Simulation summary

compound	symmetry	system	functional	result
(110) CoPtNi2Al2 surface	P4mm	8.0 Å film	DFT-PBEsol	mean distance to the nearest neighbour 2.406 Å; distance between the film's outermost nuclei 6.344 Å; shortest distance between two atoms 2.321 Å
pyrochlore Ca2Ta2O7	-	Au on the Ca site (AuCa), 1 in 8	HSE12s	calculated gap between filled and empty levels 1.933 eV; net spin moment of the cell 1 μB; largest spin moment on one atom 0.655 μB